Calculated properties

| Compound | Space group | System | Method | Remark | Result |
|---|---|---|---|---|---|
| the gas-phase protolysis Rh(EtCp)(CO)2 + HI → RhI(CO)2 + EtCpH | - | EtCpH: 1-ethylcyclopentadiene | transition-state theory with Eckart tunneling on PW6B95-D3(BJ)//ωB97X-D3(BJ) | the same calculation in ωB97M-V missed its lab check on rates | base-10 logarithm of the limiting high-pressure rate constant k_∞ in cm³ molecule⁻¹ s⁻¹ at 100 °C -23.7; base-10 logarithm of the limiting high-pressure rate constant k_∞ in cm³ molecule⁻¹ s⁻¹ at 200 °C -21.6; base-10 logarithm of the limiting high-pressure rate constant k_∞ in cm³ molecule⁻¹ s⁻¹ at 300 °C -20.2; base-10 logarithm of the limiting high-pressure rate constant k_∞ in cm³ molecule⁻¹ s⁻¹ at 400 °C -19.2 |
| bare α-Al2O3 (0001) substrate | - | surface Al atom (bonded to 3 O and H; 0.4 Å above the adsorbate-free surface's top heavy atom) beside intact adsorbed SiHCl3, adsorbed at a surface density of 0.73 × 10¹⁴ per cm² | HSE06 ΔSCF on r2SCAN+rVV10 geometries | its lab check passed, but had no case like this; at best metastable, as a reacted form is lower; a bond of the surface opens | Al 2p3/2 binding energy shift relative to the substrate peak 0.40 eV |
| a-In-Zn-O (cation ratio In:Zn = 1:1) | - | O atom (bonded to 3 In; 3.77 Å from the defect) at an O vacancy (charge +2; the missing O was bonded to 4 In; nearest metals In at 2.3 Å, In at 2.3 Å, In at 2.3 Å, In at 2.5 Å and In at 3.3 Å) | r²SCAN | such values missed their lab check; a learned potential made the glass; the structure isn't a minimum in HSE06; includes a lasting rearrangement of the glass | ¹⁷O quadrupole coupling C_Q (eQV_zz/h) 4.92 MHz; asymmetry parameter η of the electric field gradient tensor 0.30 |
| the reaction HCOOH* → HCO* + OH* on Mo(110) precovered with 10.7 O per nm² | - | 1.12 nm² cell | RPBE//rev-vdW-DF2 | the layer has a lower arrangement that the search missed; the barrier may be far too high, as the path may not begin at the reactant's lowest pose; counts from the reactant's rearranged layer; the top may be too high, as its layer is in a higher form than the reactant's | reverse activation barrier from the separately adsorbed products 2.34 eV; TS energy shift, covered minus clean surface, gas-referenced 1.47 eV |
| CoAl | Pm-3m, cubic | under [111] uniaxial tensile stress | r²SCAN | run without spin, though a magnetic state lies lower at the highest stress | minimum Co–Al distance at maximum stress among atoms that are neighbors in the unstrained crystal 2.42 Å; d_max(Co–Al) at peak stress over pairs that are neighbors at zero strain 3.05 Å; shortest interatomic distance d(Co–Co) at the highest stress for pairs that were neighbours before straining 3 Å; longest Co–Co bond length at peak stress (bonds as defined in the unstrained crystal) 3.00 Å; shortest interatomic distance d(Al–Al) at the highest stress for pairs that were neighbours before straining 3 Å; longest Al–Al bond length at peak stress (bonds as defined in the unstrained crystal) 3.00 Å |
| thermal atomic layer deposition of CoSi on the Co/Si-terminated CoSi(100) surface using sequential pulses of Co(iPr-DAD)2, SiH4 and H2 | - | doses: 10 Pa for 2 s then 100 Pa for 10 s then 100 Pa for 10 s, with 5 s purges, iPr-dad: 1,4-diisopropyl-1,4-diazabutadiene | a mean-field microkinetic model on rev-vdW-DF2 (worse than guessing on published processes) | this model missed its lab check; growth from the precursor alone may be false; the model has no sink for the precursor's carbon, so any that stays limits growth; self-limited growth, off the film's composition | net areal density of Co atoms added per cycle at 300 °C 1.3 atoms/nm²; net areal density of Si atoms added per cycle at 300 °C 2.7 atoms/nm²; net areal density of Co atoms added per cycle at 400 °C 1.3 atoms/nm²; net areal density of Si atoms added per cycle at 400 °C 2.7 atoms/nm² |
| tetragonal (P42/nmc) ZrO2 with Si on 6.25% of the cation sites | - | stress-free, one quasi-random Zr30Si2O64 cell | r2SCAN+rVV10 | - | effective CN of Si 4.0; mean interatomic distance from Si to its bonded neighbors 1.676 Å; effective CN of Zr 6.5; mean interatomic distance from Zr to its bonded neighbors 2.140 Å; effective CN of O 3.0; mean interatomic distance from O to its bonded neighbors 2.080 Å |
| InGaZnO4 | P2/m, monoclinic | Li incorporated on the Zn sublattice, Ga and Zn ordered in rows, charge 0, spin 1/2, about C1 symmetry, nucleus: Ga with 5 O at 1.87 to 2.12 Å, 1.91 Å from the atom with the most spin | HSE | the isotropic part lacks core polarization | Fermi contact term for ⁶⁹Ga -82.6 MHz; axial hyperfine coupling constant b of ⁶⁹Ga (with A∥ = a + 2b) -1.11 MHz |
| Zr2Al2O7 (amorphous) | - | one He atom, at the minimum-energy site of one simulation cell, centre 2.54 Å from the closest atom of the guest-free glass, closest contact He···O = 2.57 Å | r2SCAN on r2SCAN+rVV10 geometries | not checked against measurements; a learned potential made the glass | insertion energy (from the gas phase, negative when bound) 0.23 eV |
| BH2 on Cl/Ru(0001) at an Cl precoverage of 5.9 atoms/nm² | - | cell cross-section 1.02 nm^2 | r2SCAN+rVV10//rev-vdW-DF2 | the same calculation in rev-vdW-DF2 missed its lab check on clean surfaces | formation energy ΔE_f with respect to gaseous BH3 and H2 -2.20 eV; change in adsorbate binding energy from the clean surface (positive = weakened, negative = strengthened) 0.36 eV |
| amorphous In-Ga-Zn oxide (In:Ga:Zn = 5:1:6) | - | O atom (neighbours Zn at 1.91 Å (which has 4 O), In at 2.12 Å (6 O), In at 2.22 Å (6 O), In at 2.51 Å (6 O)), defect-free, quenched sample 3, rearranged to a lower form, 1 eV broadening, energy scale calibrated to ZnO's measured peak | r2SCAN with half a core hole | not checked against measurements; a learned potential made the glass | maximum cross-section σ_max of the 1st of 4 O K-edge absorption peaks 0.95 Mb; X-ray absorption cross-section σ at the 2nd of 4 O K-edge peaks 0.95 Mb; σ_abs at the 3rd of 4 O K-edge peaks 0.99 Mb; O K-edge NEXAFS peak height (absolute cross section, 4th of 4 peaks) 0.41 Mb |
| bond breaking in a free BaS molecule to give neutral Ba and S atoms | - | - | ωB97M-V//ωB97X-D3(BJ) | not checked against measurements | bond dissociation energy D_0 4.30 eV |